a-SiO2 with a surface OH coverage of 4.1 per nm², reaction Mo(CO)6 → Mo(CO)5* + CO at a full inhibitor layer of butanoic acid (bound by nPrCOOH + OH* → C4H7O2* + H2O; 3.4 per nm²), in-plane cell area 1.45 nm², pressure of the gas 10 Pa by transition-state theory on r2SCAN+rVV10 (remark: not checked against measurements; one patch of a glass that a learned potential made; the slab has a lower form; with estimated vibrations) -> log10 of the site-normalised net rate (s⁻¹) at 150 °C, parallel reactions not considered -12.6, log10 of the site-normalised net rate (s⁻¹) at 250 °C, parallel reactions not considered -10.2, log10 of the site-normalised net rate (s⁻¹) at 350 °C, parallel reactions not considered -8.6